Computed values

PBEsol run on alpha-germanium telluride, neutral Te_Ge, biaxially strained by -1.6% in the (0001) plane, supercell of 32 atoms, tellurium-rich finished: defect formation energy = 0.77 eV
PET-OMat-S (machine-learned potential) run on WNi (P4/mmm), neutral W vacancy, 32-atom cell, W-rich finished: defect formation energy = 1.84 eV
LDA run on Al4PAs2Sb (No. 25), neutral V_Sb, 32-atom supercell, elemental reference states (remark: doubtful: it includes the strain energy of another functional's geometry) finished: defect formation energy = 3.33 eV
r2SCAN run on Ti2TaRuAl8 (Amm2), neutral Al vacancy (next to 6 Al, 2 Ru, 1 Ta and 3 Ti), 36-atom cell, from the pure elements (remark: doubtful: it includes the strain energy of another functional's geometry) finished: defect formation energy = 2.05 eV
optB88-vdW run on BaPtSi3 (I4mm), neutral C interstitial, 25-atom cell, from the pure elements (remark: doubtful: it includes the strain energy of another functional's geometry) finished: defect formation energy = 1.41 eV
vdW-DF-C09 run on GaAl7N6P2 (No. 1), neutral Al_i, 32-atom supercell, elemental reference states (remark: doubtful: it includes the strain energy of another functional's geometry) finished: defect formation energy = 2.81 eV
PBE run on CaInAl2As (No. 156), neutral As_Ca, 30-atom supercell, elemental reference states finished: defect formation energy = 2.57 eV
PBEsol run on WMoTe4 (No. 187), neutral Mo_Te (next to 3 W), 24-atom supercell, elemental reference states (remark: doubtful: it includes the strain energy of another functional's geometry) finished: defect formation energy = 4.23 eV